Computed values

- gaseous PCl2(NEt2)⁻, doublet, anion of: dichloro(diethylamino)phosphine: ωB97X-D3(BJ) shortest P-Cl distance (center to ligand) 2.451 Å, longest P-Cl distance (center to ligand) 2.479 Å, P-N distance 1.669 Å, Cl-P-Cl angle 173 degrees, Cl-P-N angle 93 degrees
- gaseous PCl2(OSiMe3)⁻, doublet, anion of: dichloro(trimethylsiloxy)phosphine: ωB97X-D3(BJ) shortest P-Cl distance (center to ligand) 2.396 Å, longest P-Cl distance (center to ligand) 2.418 Å, P-O distance 1.615 Å, Cl-P-Cl angle 162 degrees, smallest Cl-P-O angle 90 degrees, largest Cl-P-O angle 91 degrees
- gaseous PCl2(SH)⁻, doublet, anion of: dichloro(sulfanyl)phosphine: ωB97X-D3(BJ) shortest P-Cl distance (center to ligand) 2.286 Å, longest P-Cl distance (center to ligand) 2.487 Å, P-S distance 2.106 Å, Cl-P-Cl angle 177 degrees, smallest Cl-P-S angle 87 degrees, largest Cl-P-S angle 90 degrees